Calculated properties

CdHgAsBr (R3m) / GGA-PBE / ΔE_f -0.26 eV per atom